First-principles data

HgScRbBr6 (space group No. 149), (11-20) facet, 10.6 Å thick film by HSEsol (remark: doubtful: it includes the strain energy of another functional's geometry) => γ_surf 0.11 J/m²
Ga3ZnCo4 (space group No. 123), (110) facet, 10.0 Å thick film by DFT (LDA) (remark: doubtful: it includes the strain energy of another functional's geometry) => γ_surf 2.09 J/m²
CuAgLa (space group No. 12), (100) facet, 8.1 Å thick film by PET-OMAD-S (machine-learned potential) => γ_surf 1.10 J/m²
HgAg2GeSe3Te (space group No. 8), (010) facet, 4.2 Å thick film by r²SCAN+SOC (remark: doubtful: it includes the strain energy of another functional's geometry) => γ_surf 0.32 J/m²
SrPdAuSi2 (space group I-4m2), (100) surface, 4.3 Å film by DFT-HSE06 (remark: doubtful: it includes the strain energy of another functional's geometry) => γ_surf 0.91 J/m²
ordered AlP0.6As0.4 (space group No. 8), (010) facet, 7.8 Å thick film by DFT-HSE06 => γ_surf 0.90 J/m²
AlZnAuSc (space group No. 216), (110) facet, 9.1 Å thick film by DFT-PBEsol => γ_surf 1.23 J/m²
SrTiSb2 (space group R-3m), (11-20) surface, 8.2 Å film by DFT-r2SCAN => γ_surf 0.67 J/m²
Al2GaInP2Sb2 (space group No. 8), (010) facet, 10.4 Å thick film by PET-OMAD-S (machine-learned potential) => γ_surf 0.49 J/m²
Y2MgBaO5 (space group No. 71), (100) facet, 3.8 Å thick film by DFT-PBEsol => γ_surf 1.07 J/m²
VTi2N3 (space group No. 11), (010) facet, 4.4 Å thick film by DFT-r2SCAN (remark: doubtful: it includes the strain energy of another functional's geometry) => γ_surf 2.90 J/m²
Al6Ga2Co (space group No. 189), (10-10) facet, 17.8 Å thick film by OFR2 (remark: doubtful: it includes the strain energy of another functional's geometry) => γ_surf 0.98 J/m²